When an N atom (bonded to 2 H and N, and to Ru of the surface) of intact adsorbed N2H4 on O(2×2)/Ru(0001) surface with hcp-site O at 1/4 ML coverage (coverage 0.99 per nm²) is calculated with PBEsol ΔSCF on r2SCAN+rVV10 geometries, the N 1s XPS peak position on a Fermi-referenced binding-energy scale calibrated with one measured line is 400.43 eV.